1. cubic intermetallic NiAl12 (Im-3, No. 204), (001) slab, 3.7 Å film: GGA-PBEsol electron work function 4.05 eV
2. monoclinic ordered Ga0.75Al0.25As (P21, No. 4), zinc incorporated on the gallium sublattice (Zn_Ga) (site 3 of 3), 1 in 12: r²SCAN a-axis lattice constant 6.956 angstrom, unit-cell edge length b 6.948 angstrom, unit-cell edge length c 6.952 angstrom, average distance from the dopant site to its 4 nearest neighbors 2.482 angstrom, relative change in mean atomic volume -0.502 %
3. orthorhombic titanium arsenide (Ti2As) (Pnma, No. 62), gallium incorporated on the arsenic sublattice (Ga_As), 1 in 8: r2SCAN-L density of states within about 0.4 eV of the Fermi energy 0.913 states/eV per atom
4. orthorhombic tantalum oxide (Ta2O5) (Pbam, No. 55), neutral vacant oxygen site (Va_O) (site 3 of 3), 28-atom cell: HSE06@PBE calculated largest Eg near the Fermi energy 2.960 eV, calculated gap between the highest occupied and lowest unoccupied levels 2.105 eV; vs observed: undoped Ta2O5 (phase not stated): band gap = 4.0 eV (approximate)
5. trigonal magnesium scandium selenide (MgScSe2) (P-3m1, No. 164), neutral interstitial selenium (Se_i), 36-atom cell: HSE12s density of states within about 0.4 eV of the Fermi energy 0.218 states/eV per atom
6. SrSb2 (P21/m), (010) surface, 10.8 Å film: HSE electron work function 3.83 eV
7. Zn2SbPI2 (Pm): HSE06+D3(BJ) photon energy at which the absorption coefficient reaches 10 μm⁻¹ 2.549 eV, R(589 nm) 26.31 %, real part of the complex refractive index at 589 nm 3.101, Im(ñ) at 589 nm 0.114, real part of the complex refractive index at 193 nm 1.524, Im(ñ) at 193 nm 2.137
8. monoclinic MgSiPAs (Cc, No. 9): HISS average electron effective mass 0.33 mₑ
9. 1T-HfS2, manganese incorporated on the hafnium sublattice (Mn_Hf), 1 in 9: rVV10 net spin magnetisation per cell 3 μ_B, maximum site-projected spin moment 2.879 μ_B
10. Y5Pd4In (P4/mmm), (101) surface, 3.4 Å film: HSE calculated E_gap 0.00 eV
11. orthorhombic NaLi2Nb3Rh3In3 (Imm2, No. 44): GGA-PBEsol (remark: doubtful) static dielectric constant ε0 42.1
12. trigonal tantalum niobium chromium carbide (Ta3Nb2CrC6) (P3m1, No. 156), iron incorporated on the chromium sublattice (Fe_Cr), 1 in 4: HSE density of states within about 0.4 eV of the Fermi energy 0.242 states/eV per atom, spin polarization around the Fermi energy -12.30 %, net spin magnetisation per cell 11.24 μ_B, maximum site-projected spin moment 3.647 μ_B